Task: estimate the PBEsol result for the orthorhombic MgNiIn(133) surface (space group Fddd) (non-spin-polarized).
Answer: surface energy 1.2 J m⁻²

Q: What does r2SCAN give for the orthorhombic CaPb7Zr4Ti4O24(113) surface (space group Fmm2)?
A: The surface energy is 1.0 J m⁻².

Task: estimate the r2SCAN result for the monoclinic Ti5Rh6Ge(121) surface (space group P2/m).
Answer: surface energy 1.9 J m⁻²

Q: What does r2SCAN give for the honeycomb sodium iridate(11-2) surface?
A: The surface energy is 1.1 J m⁻².

Q: What does r2SCAN give for the (10-11) surface of YZrNi8B2 (space group P6/mmm) (no spin)?
A: The surface energy is 2.3 J m⁻².

Task: estimate the r2SCAN result for the triclinic Ta7Nb8C16Bi(001) surface (space group P-1).
Answer: surface energy 1.4 J m⁻²

Task: estimate the r2SCAN result for the (131) surface of Pd4Si (space group Cmmm).
Answer: surface energy 1.5 J m⁻²

Task: estimate the LDA result for the (110) surface of InAl2N3 (space group Cmc21).
Answer: surface energy 2.1 J m⁻²